compound  case  method  remark  result
bare tetragonal SrTiO3(001), SrO-ended  ordered monolayer of the amine C12H27N (R-NH2 → RNH2*, R = dodecyl), 4.95 molecules per nm², 3 per cell  rev-vdW-DF2  this kind of calculation missed its lab check; such changes were mostly too negative  change in work function on coating (the step in the vacuum level, with no band bending) -0.42 eV
a-SiO2 with F at an areal density of 4.1 × 10¹⁴ cm⁻²  etch step (*O)3SiF + CH3F(g) → (*O)2SiF2 + *OCH3 (CH3F breaking the Si-O back bond), at the Si atom initially bonded to one F (1.56 Å) and three O (1.61, 1.62, 1.64 Å), 1.61 Å bond cleaved, 1.45 nm² surface cell  transition-state theory on HSE06-D3(BJ)//r2SCAN+rVV10 with a ωB97M-V cluster correction  r2SCAN+rVV10 missed its lab check on barriers; one patch of a glass that a learned potential made; one site of one small amorphous model; other bonds change too; the surface is metastable, as it has a lower form  log10 of the rate of crossing the barrier in s⁻¹ (from the gas at 1 Torr, per free site, 25 °C) -40.1; log10 of the rate of crossing the barrier in s⁻¹ (from the gas at 1 Torr, per free site, 250 °C) -22.0; log10 of the rate of crossing the barrier in s⁻¹ (from the gas at 1 Torr, per free site, 600 °C) -12.1; log10 of the rate constant of crossing the barrier in s⁻¹ (from the adsorbed state, 25 °C) -34.4; log10 of the rate constant of crossing the barrier in s⁻¹ (from the adsorbed state, 250 °C) -14.6; log10 of the rate constant of crossing the barrier in s⁻¹ (from the adsorbed state, 600 °C) -4.0
hydroxylated α-Al2O3(0001) surface with 15.3 bridging OH groups per nm²  band of the antisymmetric C-H stretch of CH3 bonded to Si (6 modes per cell) at the reacting site before the step O-SiMe3* + ZnEt2 → O-ZnEt* + SiMe3Et (earlier: SiMe3(NMe2) binds at O-H and loses NMe2 as HNMe2), supercell cross-section 1.4 nm²  rev-vdW-DF2  not checked against measurements  infrared intensity (per cell, field normal to the surface) 30 km/mol
clean rutile SnO2 (110) surface  ordered monolayer of the carboxylic acid C12H25NO2 (R-COOH → RCOO* + H*, R = 11-aminoundecyl, H* on a surface anion), 1-molecule cell, 2.33 molecules/nm²  optB88-vdW on rev-vdW-DF2 geometries  not checked against measurements; sensitive to the slab's thickness  reaction energy per molecule (from the uncoated surface and the gas, negative if favourable) -3.87 eV
amorphous oxide of In and Zn in the atomic ratio 1:2  O atom (bonded to 1 In and 3 Zn; 3.22 Å from the defect) at an O vacancy holding one H (charge +1; as H on metal; the missing O was bonded to 4 Zn; nearest metals Zn at 1.8 Å, Zn at 1.8 Å, Zn at 2.0 Å, Zn at 2.4 Å and Zn at 3.1 Å)  DFT (r2SCAN)  not checked against measurements; a learned potential made the glass; without the cell's charged background, about 0.2 eV higher per unit of positive charge; with the core hole its sign may differ  initial-state O 1s binding-energy shift (relative to its element's mean in the defect-free film) -0.45 eV; initial-state O 1s binding-energy shift (relative to the same atom without the defect) 0.05 eV
elementary step IrF6* + Zn* ⟶ IrF5* + ZnF* on Zn-precovered Ir(111) at 15.5 Zn per nm²  cell cross-section 1.03 nm^2  optB88-vdW//rev-vdW-DF2  the same calculation in rev-vdW-DF2 missed its lab check on clean surfaces' barriers; the path may rise further; a lower minimum lies just before the saddle; only an estimate, as no saddle converged; further bonds break past the saddle; the top lies below the separated reactants or products  activation barrier from the separately adsorbed reactants -0.18 eV
single interstitial Pt atom in a-Al2O3  charge state q = +2, electron chemical potential at midgap, average over the cells' most stable sites  HSE06 on r2SCAN geometries  not checked against measurements; a learned potential made the glass  solution energy (against a free Pt atom) -1.73 eV
bond-breaking step NH3* → NH2* + H* on fluorine-precovered rhodium (111), 11.9 F nm⁻²  cell cross-section 1.01 nm^2  rev-vdW-DF2  this method missed its lab check on clean surfaces' barriers  activation barrier from the adsorbed reactant 2.64 eV; energy of the transition state less that on the clean surface, both relative to the gas 0.06 eV